Calculated properties

formula	space group	system	functional	remark	substitution energy E_sub [eV]
monoclinic Al6AsSb5	C2	Sb-site P (site 2 of 3), sublattice concentration 1/20	PBEsol	-	-0.60
monoclinic SrAgVO4 (strontium silver vanadium oxide)	P2_1/m	vanadium-site Mo, sublattice concentration 1/4	HSE06	doubtful: it relaxed to a cell whose proportions differ from the given one's by over 8%	2.90
monoclinic ordered Mg0.375Cd0.25Zn0.375S	Pm	Mg-site Sb (site 3 of 3), sublattice concentration 1/6	PET-OMat-S (machine-learned potential)	-	4.24
hexagonal Mg-Ni-In compound Mg2Ni3In3	P6_3/mcm	In-site Cd, sublattice concentration 1/12	BLYP	doubtful: it includes the strain energy of another functional's geometry	0.32
triclinic ordered CuGa0.75Al0.25Se2	P1	Se-site As (site 4 of 8), sublattice concentration 1/16	PET-OMat-S (machine-learned potential)	-	1.04
FeSi-type PtAl	-	Pt-site Ru, sublattice concentration 1/16	HSE06	doubtful: it includes the strain energy of another functional's geometry	1.52
tetragonal Mg-Ga-Sn compound Mg5GaSn	P4/mmm	Ga-site Al, sublattice concentration 1/8	PBEsol	-	0.69
rhombohedral Bi	-	substitutional As impurity, sublattice concentration 1/32	PET-OMat-S (machine-learned potential)	-	0.04
gamma-InSe	R3m	In-site Ni (site 2 of 2), sublattice concentration 1/14	r²SCAN+rVV10	doubtful: the run may have ended in a false, metastable or unconverged electronic or spin state	2.13
triclinic Hg7Se2Te5	P1	Hg-site Sb (site 5 of 7), sublattice concentration 1/14	BEEF-vdW	doubtful: it includes the strain energy of another functional's geometry	0.65
B2 TiCo	Pm-3m	Ti-site Pd, sublattice concentration 1/16	r²SCAN+rVV10	-	0.60
orthorhombic Mg-Cu-Ga compound Mg2CuGa8	Cmmm	Ga-site Cd (site 1 of 3), sublattice concentration 1/24	PET-OMAD-S (machine-learned potential)	-	0.10